A pair made of a Si-on-Y substitution and an Y-site vacancy in C-type yttrium oxide (charge -1, spin 1/2, on the Y site with 6 O at a mean 2.28 Å and the Y site with 6 O at a mean 2.28 Å, about C1 symmetry, nucleus: Y with 6 O at 2.20 to 2.55 Å, 2.21 Å from the atom with the most spin) was studied in DD-PBE0 on HSE06 geometries (remark: this charge is never the stable one; the isotropic part lacks core polarization), where its isotropic part of the ⁸⁹Y hyperfine tensor equals 8.41 MHz and its ⁸⁹Y uniaxial hyperfine constant (A∥ − a_iso)/2 equals -0.32 MHz.